Simulation summary

Calculations on non-crystalline Al0.67Si0.33O1.665 with r2SCAN+rVV10 (remark: a learned potential made the glass; this method failed its lab check; its conductivities tend to be low) yield an AF thermal conductivity at 100 K of 0.486 W/m-K, an AF thermal conductivity at 150 K of 0.734 W/m-K, an AF thermal conductivity at 200 K of 0.920 W/m-K, an AF thermal conductivity at 250 K of 1.06 W/m-K, an AF thermal conductivity at 400 K of 1.29 W/m-K and an AF thermal conductivity at 500 K of 1.37 W/m-K. With r2SCAN+rVV10, we obtain for amorphous Hf69Sc31 oxynitride with 23% N (remark: a learned potential made the glass; this method failed its lab check; its conductivities tend to be low) an AF thermal conductivity at 100 K of 0.401 W/m-K, an AF thermal conductivity at 150 K of 0.561 W/m-K, an AF thermal conductivity at 200 K of 0.684 W/m-K, an AF thermal conductivity at 250 K of 0.772 W/m-K, an AF thermal conductivity at 400 K of 0.915 W/m-K and an AF thermal conductivity at 500 K of 0.959 W/m-K.